HSE06 gives Ba3NdRu2O9 [P6_3/m] (remark: 4f levels left out) a calculated electronic band gap of 1.47 eV.

HSE06 predicts that Na4Ce3BiS8 [R-3m] has a calculated electronic band gap of 3.17 eV.

HSE06 predicts that Cs2RuCl5F [I4mm] has a calculated electronic band gap of 2.05 eV.

r2SCAN predicts that AcNiSn2 [Cmcm] has a calculated electronic band gap of 0.00 eV.